{"formula": "Nb2RuPd5", "sg": "Pbam, orthorhombic", "case": "neutral N_i defect, simulation box of 32 atoms", "xc": "OFR2", "DOS near EF (about ±0.4 eV) [states/eV per atom]": 0.538}
{"formula": "MgPt2Pd8", "sg": "P-1, triclinic", "case": "neutral Pd_Pt defect, simulation box of 33 atoms", "xc": "DFT-r2SCAN", "DOS near EF (about ±0.4 eV) [states/eV per atom]": 1.239}
{"formula": "γ2-Mn5Al8", "sg": "R3m", "case": "Mg substituting for Mn (next to 6 Al and 6 Mn), 1 in 10", "xc": "DFT-r2SCAN", "DOS near EF (about ±0.4 eV) [states/eV per atom]": 0.492, "spin polarization near EF [%]": -25.20, "max. atomic spin moment ms [μ_B]": 3.351}
{"formula": "Ni2Cu3Ag3Al2", "sg": "Pm", "xc": "WC", "DOS near EF (about ±0.4 eV) [states/eV per atom]": 0.637, "spin polarization near EF [%]": -17.17, "max. atomic spin moment ms [μ_B]": 0.237, "enthalpy of mixing ΔH_mix from the R3m end members NiCu3Al and NiAg3Al [meV per atom]": 34.91}
{"formula": "ScZnGaAl", "sg": "Pmmm, orthorhombic", "case": "neutral v_Sc defect, simulation box of 32 atoms", "xc": "DFT-r2SCAN", "DOS near EF (about ±0.4 eV) [states/eV per atom]": 0.354}
{"formula": "Y2Cu4AlGa3", "sg": "Amm2, orthorhombic", "xc": "DFT-r2SCAN", "DOS near EF (about ±0.4 eV) [states/eV per atom]": 0.407, "enthalpy of mixing ΔH_mix from the I4/mmm end members YCu2Ga2 and YCu2Al2 [meV per atom]": -5.055}
{"formula": "ScNi4Cu", "sg": "F-43m", "xc": "DFT-PBEsol", "DOS near EF (about ±0.4 eV) [states/eV per atom]": 0.969}
{"formula": "Zr3Ti3NiSb2", "sg": "P31m", "case": "neutral Ni-on-Sb antisite, 27-atom cell", "xc": "r2SCAN+rVV10", "DOS near EF (about ±0.4 eV) [states/eV per atom]": 0.995}
{"formula": "Ti4IrAu", "sg": "P4/mmm, tetragonal", "xc": "r2SCAN-L", "DOS near EF (about ±0.4 eV) [states/eV per atom]": 0.579}
{"formula": "Ti4Pd2Si3Ge", "sg": "Amm2, orthorhombic", "xc": "DFT-r2SCAN", "DOS near EF (about ±0.4 eV) [states/eV per atom]": 0.554, "arithmetic mean of the Voigt and Reuss shear moduli [GPa]": 96.66, "Young's modulus (Voigt–Reuss–Hill average) [GPa]": 242.0, "enthalpy of mixing ΔH_mix from the P4/mbm end members Ti2PdSi2 and Ti2PdGe2 [meV per atom]": 2.116, "νH": 0.252, "longitudinal wave speed cL in a polycrystal [km s⁻¹]": 6.841}
{"formula": "MgSc4AgZn2", "sg": "R-3m", "case": "Hg substituting for Ag, 25% Hg", "xc": "DFT-PBEsol", "DOS near EF (about ±0.4 eV) [states/eV per atom]": 0.922}
{"formula": "Au3Ag7In2", "sg": "P2/m, monoclinic", "case": "Cd_In defect, 1 in every 4 substituted", "xc": "r2SCAN-L", "DOS near EF (about ±0.4 eV) [states/eV per atom]": 0.314}
{"formula": "AgCu7", "sg": "Cmmm, orthorhombic", "case": "Au_Ag defect, 1 in every 4 substituted", "xc": "r2SCAN+D3(BJ)-ATM", "DOS near EF (about ±0.4 eV) [states/eV per atom]": 0.280}
{"formula": "TiRhP", "sg": "P31m, trigonal", "xc": "r2SCAN+D3(BJ)-ATM", "DOS near EF (about ±0.4 eV) [states/eV per atom]": 0.606}
{"formula": "Rh4CuNiAl6", "sg": "C2/m, monoclinic", "xc": "MS-PBEl", "remark": "doubtful: the cells may differ in a second way, such as a distortion that only some of them made, so their differences needn't come from the stated change", "DOS near EF (about ±0.4 eV) [states/eV per atom]": 0.377}
{"formula": "dititanium carbide", "sg": "Fd-3m, cubic", "xc": "BEEF-vdW", "DOS near EF (about ±0.4 eV) [states/eV per atom]": 0.553}
{"formula": "Ca2Pt7ZnP3", "sg": "I-4m2", "case": "neutral Pt vacancy (site 1 of 4), 26-atom cell", "xc": "MS0", "DOS near EF (about ±0.4 eV) [states/eV per atom]": 0.339}
{"formula": "Pd2Au3In3", "sg": "P31m, trigonal", "case": "neutral Au_Pd defect, simulation box of 24 atoms", "xc": "DFT-PBEsol", "DOS near EF (about ±0.4 eV) [states/eV per atom]": 0.252}
{"formula": "Pd2Zn3", "sg": "R-3m", "xc": "DFT-r2SCAN", "remark": "doubtful", "DOS near EF (about ±0.4 eV) [states/eV per atom]": 0.208}
{"formula": "Ti4AlC2S", "sg": "P-6m2", "xc": "DFT-PBEsol", "DOS near EF (about ±0.4 eV) [states/eV per atom]": 0.335}
{"formula": "pentaniobium trisilicide", "sg": "Fmmm, orthorhombic", "case": "Li_Si defect (site 2 of 3), 1 in every 12 substituted", "xc": "DFT-PBEsol", "DOS near EF (about ±0.4 eV) [states/eV per atom]": 0.401}
{"formula": "Hf2Ti2N", "sg": "Cmmm, orthorhombic", "xc": "DFT-PBEsol", "remark": "doubtful: it relaxed to a cell whose proportions differ from the given one's by over 8%", "DOS near EF (about ±0.4 eV) [states/eV per atom]": 0.894, "maximum phonon frequency at Γ (simulation cell) [cm^-1]": 547.2, "enthalpy of mixing ΔH_mix from the Cmmm end members Ti4N and Hf4N [meV per atom]": 21.59}
{"formula": "U3As4", "sg": "I-43d, cubic", "case": "neutral v_U defect, simulation box of 28 atoms", "xc": "DFT-r2SCAN", "DOS near EF (about ±0.4 eV) [states/eV per atom]": 0.906, "spin polarization near EF [%]": 66.09, "total magnetic moment per cell [μ_B]": 18.58, "max. atomic spin moment ms [μ_B]": 1.958}
{"formula": "MgZnRhO4", "sg": "Imma, orthorhombic", "case": "In_Zn defect, 1 in every 4 substituted", "xc": "DFT-r2SCAN", "DOS near EF (about ±0.4 eV) [states/eV per atom]": 0.350, "spin polarization near EF [%]": -62.40, "total magnetic moment per cell [μ_B]": 2.997, "max. atomic spin moment ms [μ_B]": 0.429}